compound & symmetry & system & method & remark & calculated band gap E_g [eV] \\
\hline
monoclinic C20H12N4S4 & C2/c & - & HSE06+D3(BJ) & doubtful: the cell isn't fully relaxed & 1.9 \\
InBN2 & R3m & on the lattice of GaBN2 & HSE06@PBE & - & 2.8 \\